Within TASK, near-interface oxygen vacancy in a-SiO2/a-InGaZnO4, structural model 2 (in the amorphous SiO2, 1.7 Å away from interface 1) (remark: one site in one model; includes a wider rearrangement of the stack; the same calculation in HSE06 missed its lab check) is found to have a (+2/0) charge transition level above the VBM of amorphous InGaZnO4 of 1.43 eV.